With r2SCAN, we obtain for an O atom (bonded to 1 In and 3 Zn; 3.27 Å from the defect) at an O vacancy (charge 0; the missing O was bonded to 1 In and 3 Zn; nearest metals Zn at 1.4 Å, Zn at 1.8 Å, Zn at 1.9 Å, In at 2.3 Å and Zn at 3.0 Å) in amorphous In-Zn oxide (In:Zn = 1:1) (remark: such values missed their lab check; a learned potential made the glass) a NQCC C_Q for ¹⁷O of -2.19 MHz and an electric field gradient asymmetry parameter of 0.86.
With HSE06 on r2SCAN geometries, we obtain for an O atom (bonded to 3 In and 1 Zn; 3.91 Å from the defect) at an O vacancy holding two H (charge 0; as two H on metals; the missing O was bonded to 2 Ga and 1 Zn; nearest metals Zn at 1.8 Å, Ga at 2.0 Å, Ga at 2.2 Å, In at 3.6 Å and Zn at 3.7 Å) in amorphous InGaZnO4 quenched at 270 K/ps (remark: such values missed their lab check; a learned potential made the glass; includes a lasting rearrangement of the glass) a NQCC C_Q for ¹⁷O of -2.29 MHz.
Calculations on an O atom (bonded to 3 In; 2.62 Å from the defect) at an O vacancy holding one H (charge -1; as H on metal; the missing O was bonded to 2 In, 1 Ga and 1 Zn; nearest metals In at 1.5 Å, In at 1.8 Å, In at 2.6 Å, In at 2.8 Å and Ga at 3.4 Å) in amorphous In-Ga-Zn-O (In:Ga:Zn = 2:3:1) with r2SCAN (remark: such values missed their lab check; a learned potential made the glass; metals trap two of the electrons, and in HSE06 such forms are almost never as stable as charge +1) yield a NQCC C_Q for ¹⁷O of 5.54 MHz and an electric field gradient asymmetry parameter of 0.59.
Calculations on an O atom (bonded to 2 Ga and 1 Zn; 2.71 Å from the defect) at interstitial H (charge -1; as H on metal; nearest metals Zn at 1.9 Å, In at 1.9 Å, Ga at 2.6 Å, In at 2.8 Å and Zn at 2.8 Å) in amorphous In-Ga-Zn-O (In:Ga:Zn = 1:3:2) with LAK on r2SCAN geometries (remark: such values missed their lab check; a learned potential made the glass; usually not the lowest form at this charge; includes a lasting rearrangement of the glass) yield a NQCC C_Q for ¹⁷O of 4.66 MHz.
With r2SCAN, we obtain for an O atom (bonded to 2 In and 2 Zn at 2.05 to 2.24 Å) in amorphous ternary oxide containing indium and zinc in a mole ratio of 1 to 3 (melt-quench model no. 3, without defects) (remark: such values missed their lab check; a learned potential made the glass) a NQCC C_Q for ¹⁷O of 3.05 MHz and an electric field gradient asymmetry parameter of 0.64.
With HSE06 on r2SCAN geometries, we obtain for an O atom (bonded to 4 In; 3.21 Å from the defect) at an O vacancy holding one H (charge +1; as H on metal; the missing O was bonded to 4 In; nearest metals In at 2.0 Å, In at 2.4 Å, In at 2.5 Å, In at 2.6 Å and In at 3.2 Å) in amorphous ternary oxide containing indium and gallium in a mole ratio of 3 to 1 (remark: such values missed their lab check; a learned potential made the glass) a NQCC C_Q for ¹⁷O of 3.79 MHz.
Calculations on an O atom (bonded to 2 In and 1 Ga; 3.29 Å from the defect) at an O vacancy (charge 0; the missing O was bonded to 2 In and 1 Ga; nearest metals Ga at 1.7 Å, In at 1.9 Å, In at 2.0 Å, Ga at 3.7 Å and In at 3.7 Å) in amorphous ternary oxide containing indium and gallium in a mole ratio of 1 to 1 with LAK on r2SCAN geometries (remark: such values missed their lab check; a learned potential made the glass; the structure isn't a minimum in HSE06) yield a NQCC C_Q for ¹⁷O of 4.57 MHz.
Calculations on an O atom (bonded to 3 In; 3.26 Å from the defect) at interstitial H (charge -1; as H on metal; nearest metals In at 1.9 Å, In at 1.9 Å, In at 2.1 Å, In at 3.0 Å and In at 3.2 Å) in amorphous ternary oxide containing indium and zinc in a mole ratio of 5 to 1 with LAK on r2SCAN geometries (remark: such values missed their lab check; a learned potential made the glass; usually not the lowest form at this charge) yield a NQCC C_Q for ¹⁷O of 4.75 MHz.
With r2SCAN with semicore states, we obtain for an O atom (bonded to 2 Ga and 2 Zn at 1.90 to 2.12 Å) in amorphous ternary oxide containing gallium and zinc in a mole ratio of 5 to 1 (melt-quench model no. 1, without defects) (remark: such values missed their lab check; a learned potential made the glass) a NQCC C_Q for ¹⁷O of 2.40 MHz.
Calculations on an O atom (bonded to 2 In and 2 Zn; 2.46 Å from the defect) at an O vacancy (charge 0; the missing O was bonded to 3 In and 1 Zn; nearest metals In at 1.7 Å, In at 2.1 Å, Zn at 2.4 Å, In at 2.7 Å and Zn at 3.1 Å) in amorphous In-Ga-Zn-O (In:Ga:Zn = 4:2:3) with LAK on r2SCAN geometries (remark: such values missed their lab check; a learned potential made the glass; it may ionize in a larger cell) yield a NQCC C_Q for ¹⁷O of 3.54 MHz.
With r2SCAN with semicore states, we obtain for an O atom (bonded to 1 In and 2 Zn at 1.91 to 2.07 Å) in amorphous In-Ga-Zn-O (In:Ga:Zn = 1:3:6) (melt-quench model no. 4, without defects) (remark: such values missed their lab check; a learned potential made the glass) a NQCC C_Q for ¹⁷O of 4.71 MHz.
With r2SCAN, we obtain for an O atom (bonded to 3 In; 3.41 Å from the defect) at an O vacancy holding one H (charge +1; as H on metal; the missing O was bonded to 4 In; nearest metals In at 2.0 Å, In at 2.1 Å, In at 2.4 Å, In at 2.4 Å and In at 3.7 Å) in amorphous In2O3 (remark: such values missed their lab check; a learned potential made the glass) a NQCC C_Q for ¹⁷O of 3.67 MHz and an electric field gradient asymmetry parameter of 0.49.
Calculations on an O atom (of a hydroxyl; neighbours Ga at 1.84 Å (which has 4 O), Ga at 1.87 Å (5 O); H at 1.006 Å; 1.01 Å from the defect) at interstitial H (charge +1; as a hydroxyl; nearest metals Ga at 2.3 Å, Ga at 2.4 Å, Ga at 2.4 Å, Ga at 2.8 Å and Ga at 3.0 Å) in a-Ga2O3 with LAK on r2SCAN geometries (remark: such values missed their lab check; a learned potential made the glass) yield a NQCC C_Q for ¹⁷O of 6.41 MHz and an electric field gradient asymmetry parameter of 0.51.